With PBE+D3(BJ), we obtain for a two-dimensional (2D) nanosheet of O2SnZn (remark: doubtful) a CBM depth below vacuum of 2.10 eV. Calculations on AgCu2Sb (space group F-43m) (pressurized to 6 GPa) with rSCAN yield a calculated band gap of 0.00 eV. Calculations on a two-dimensional (2D) nanosheet of Se4SnTa (uniaxially strained by -1.5% along a shortest lattice vector) with PBEsol yield a calculated band gap of 0.00 eV. Calculations on GeN2OSi (space group Cm) (uniaxially strained by +1.5% along [100], zero transverse strain) with PBEsol yield an average electron effective mass of 0.45 m_e. With PBE, we obtain for Sn2W (space group P6_422) a ρ_calc of 11.70 g/cm3, a mean distance to the closest neighbouring atom of 2.924 Å, an a of 5.247 Å, a cell parameter along the c axis of 7.523 Å and a mean distance between the tungsten site and the 10 closest atoms of 2.987 Å. Calculations on Ba2O6SnTi (space group Amm2) (+2% uniaxial deformation along [001]) with r2SCAN yield an E_strain of 3.067 meV/atom and a σ (uniaxial, tension positive) of 3.886 GPa. Calculations on MoAl3 (space group I4/mmm) (-0.8% uniaxial strain along [110]) with PBEsol yield an a of 3.760 Å, a cell parameter along the c axis of 8.339 Å, a ρ_calc of 4.982 g/cm3, a mean distance to the closest neighbouring atom of 2.648 Å, a minimum distance from Mo to its nearest neighbors of 2.648 Å and a distance from molybdenum to the furthest atom in its first coordination sphere of 2.807 Å. Calculations on PtS4Sn (space group P3m1) (uniaxially strained by -2.4% along [11-20], zero transverse strain) with LDA (remark: doubtful: the k-points may have missed a band edge, or a crossing of bands) yield a calculated minimum vertical band gap of 1.354 eV. With WC, we obtain for NbMo (space group Pm-3m) (remark: doubtful: it includes the strain energy of another functional's geometry) an E − E(R-3m) of -393.9 meV/atom. Calculations on BaP2Pd2 (space group P4/mmm) with PET-OMat-S (machine-learned potential) yield a ΔEf of -0.80 eV per atom. Calculations on Al2GaN3 (space group P3m1) with PBE yield an average electron effective mass of 0.24 m_e. With PW91, we obtain for a two-dimensional (2D) nanosheet of antimony trisulfide (ε_biax = -1% in plane) a calculated minimum vertical band gap of 1.443 eV. Calculations on titanium dioxide (space group P4_2/mnm) (lattice fixed to that of SnO2) with HSEsol yield a calculated band gap of 2.82 eV. When TiO2 (TiO2(B)) is measured, the band gap is 3.0 eV (n-type). Calculations on PbSe2Sn (space group R-3m) with PBEsol yield a V/N of 27.2 Å^3/atom. With PBE, we obtain for AlAs3Ga2 (space group P-4m2) (ordering with P-4m2 symmetry, 22% of pairs unlike) (remark: doubtful: it includes the strain energy of another functional's geometry) an energy per atom referenced to the P-4m2-ordered phase with 44% unlike pairs of -1.131 meV/atom. With MACE-MPA-0+D3(BJ) (machine-learned potential), we obtain for Al2GaLuO6 (space group R3) a wavenumber of the lowest-lying optical phonon at the Brillouin zone centre (negative if imaginary) of 150.1 1/cm. Calculations on Ge2O5ZnZr (space group P3m1) with rev-vdW-DF2 yield a V/N of 15.2 Å^3/atom. Calculations on cubic silver oxide (space group Pn-3m) (under biaxial strain of -1.6% in the (001) plane) with MACE-MPA-0+D3(BJ) (machine-learned potential) yield an E_strain of 0.180 meV/atom and a mean biaxial stress (tension positive) of -0.102 GPa. Calculations on Bi6NaY (space group P4/mmm) (+1.5% uniaxial deformation along [001]) with PBEsol yield a V/N of 29.0 Å^3/atom. Calculations on NbS4V (space group Cmmm) with PBEsol yield a calculated band gap of 0.00 eV. Calculations on zinc blende mercury selenide (+2.4% (001) biaxial strain, out-of-plane dimension fixed) with r2SCAN yield a mean distance to the closest neighbouring atom of 2.725 Å, a minimum distance from Se to its nearest neighbors of 2.725 Å and a distance from selenium to the furthest atom in its first coordination sphere of 2.725 Å. With RPBE, we obtain for Al6CuNi (space group P-6m2) a V/N of 15.7 Å^3/atom. Calculations on HfSSe (space group P3m1) ([0001]–[1-100] shear strain: +1.5%) with PBE+D3(BJ) yield an E_strain of 0.205 meV/atom and a shearing stress of 0.182 GPa. With PBEsol, we obtain for K2TeCl3I3 (space group R3m) an average electron effective mass of 0.43 m_e.